DFT results

1. methylated silica glass (SiCOH) with three Si atoms for every two methyl groups (simulation cell Si27C18O45H54), one Kr atom, static geometry at the minimum-energy site of one simulation cell, centre 3.12 Å from the closest atom of the guest-free glass, closest contact Kr···H = 3.15 Å: r2SCAN+rVV10 (remark: the glass is a bond-switching model) Bader charge of Kr 0.00 e, largest displacement of an atom of the glass 0.04 Å, strain energy of the glass 0.00 eV